Calculated properties

InGa3Te3S (P3m1), +2% biaxial strain in the (0001) plane | r2SCAN+D3(BJ) | εzz (z normal to the (0001) plane): -1.239 %